Simulation summary

[r2SCAN+rVV10] a single Ir adatom at a close-packed step of fcc Co(100) (remark: this method missed its lab check on barriers; the adatom is metastable, as it's lower once it enters or rearranges the surface): upper-terrace diffusion barrier (hopping) = 1.074 eV, edge-diffusion activation barrier at the lower step edge (hop mechanism) = 0.499 eV, hopping barrier for interlayer transport down the step, measured from the upper-edge site = 1.479 eV, excess energy of the hop-down transition state over the terrace-hop transition state = 0.370 eV, interlayer diffusion barrier by the exchange (push-out) mechanism, from the upper step edge = 0.721 eV, saddle-point energy for step descent by exchange relative to the terrace-diffusion saddle point = -0.388 eV